DFT results

transition-state theory on rev-vdW-DF2//r²SCAN+rVV10 run on fluorine-functionalized amorphous HfO2 at a coverage of 6.7 F/nm², reaction MoCl5 → MoCl4* + Cl* at a full inhibitor layer of butanethiol (bound by BuSH + F* → C4H9S* + HF; 4.2 per nm²), less one molecule per cell,, at a gas pressure of 10 Pa, in a 1.19 nm² simulation cell (remark: not checked against measurements; one patch of a glass that a learned potential made; the slab has a lower form; with estimated vibrations) finished: log10 of the forward rate constant from the adsorbed state (s⁻¹) at 400 °C = 3.7